Calculated properties

## Mg5Al (P1)
DFT-r2SCAN results
heat of formation: 0.02 eV atom⁻¹

## UNp3N4 (I4/mmm)
DFT-r2SCAN results
heat of formation: -1.56 eV atom⁻¹

## SrRhCuSi2 (I-4m2)
DFT-r2SCAN results
heat of formation: -0.59 eV atom⁻¹

## Sc5MgCo4 (P4/mmm)
DFT-r2SCAN results
heat of formation: -0.27 eV atom⁻¹

## simple hexagonal Sn
DFT-r2SCAN results
heat of formation: 0.14 eV atom⁻¹
measured: Sn (gray, Fd-3m): formation enthalpy = -2.1 kJ/mol (298 K, relative to white Sn)

## RaPuS3 (Pnma)
r2SCAN+rVV10 results
heat of formation: -2.08 eV atom⁻¹

## Sc3Ir4Zn (P4/mmm)
DFT-r2SCAN results
heat of formation: -0.91 eV atom⁻¹

## CsLiAs (C2/m)
r2SCAN+rVV10 results
heat of formation: -0.64 eV atom⁻¹

## RbKSc2S4 (P-6m2)
DFT-r2SCAN results
heat of formation: -2.01 eV atom⁻¹

## HgVBr3 (P-1)
r2SCAN+U+rVV10 results
heat of formation: -0.75 eV atom⁻¹

## Mg2ZnAl3 (R-3m)
DFT-r2SCAN results
heat of formation: -0.03 eV atom⁻¹

## Ac3RhSe2 (Immm)
r2SCAN+rVV10 results
heat of formation: -1.67 eV atom⁻¹